How well do first-principles methods describe SiO2 (Pnma)?

Young's modulus. Calculations give 362 GPa with DFT-r2SCAN. Experiment gives 53.9 GPa (MFI zeolite, single crystal, microporous zeolite, nanoindentation).